Computed values

Crystal	Symmetry	Case	Method	Remark	Formation energy [eV]
Au4RhY5	P4/mmm	point defect V_Y⁰ (site 2 of 3), pure-element reservoirs, 40-atom supercell	BLYP	doubtful: it includes the strain energy of another functional's geometry	1.78
Sc2MoO6	P42/mnm	neutral Sc vacancy, 36-atom cell, from the pure elements	r²SCAN	-	13.68